HSE06 with spin-orbit coupling where it matters, at 300 K gives α-zinc diphosphide an electron density-of-states effective mass (HSE06) of 1.73 mₑ. HSE06 with spin-orbit coupling where it matters, at 300 K gives SrZn2O3 in Immm (carriers: electrons) an electron density-of-states effective mass (HSE06) of 0.31 mₑ. HSE06 with spin-orbit coupling where it matters, at 300 K gives AlSb in F-43m (carriers: electrons) an electron density-of-states effective mass (HSE06) of 1.36 mₑ. HSE06 with spin-orbit coupling where it matters, at 300 K gives diamond-cubic Ge in Fd-3m an electron density-of-states effective mass (HSE06) of 0.56 mₑ. HSE06 with spin-orbit coupling where it matters, at 300 K gives Ag2ZnGeS4 in Pc (carriers: electrons) an electron density-of-states effective mass (HSE06) of 0.21 mₑ. HSE06 with spin-orbit coupling where it matters, at 300 K predicts that MgZn2Se3 in Cmc21 has an electron density-of-states effective mass (HSE06) of 0.16 mₑ. HSE06 with spin-orbit coupling where it matters, at 300 K gives CdGa4As4S in R3m an electron density-of-states effective mass (HSE06) of 0.08 mₑ. HSE06 with spin-orbit coupling where it matters, at 300 K gives ZnGa4As4S in R3m (carriers: electrons) an electron density-of-states effective mass (HSE06) of 0.09 mₑ. HSE06 with spin-orbit coupling where it matters, at 300 K predicts that In3SbSe6 in P-1 has an electron density-of-states effective mass (HSE06) of 0.94 mₑ. HSE06 with spin-orbit coupling where it matters, at 300 K predicts that K2Zn3O4 in C2/c has an electron density-of-states effective mass (HSE06) of 0.35 mₑ. HSE06 with spin-orbit coupling where it matters, at 300 K predicts that ZnInGaO4 (indium gallium zinc oxide) in R3m has an electron density-of-states effective mass (HSE06) of 0.25 mₑ. HSE06 with spin-orbit coupling where it matters, at 300 K predicts that Sc3MoN4 in P2/c (remark: without spin-orbit coupling) has an electron density-of-states effective mass (HSE06) of 1.50 mₑ.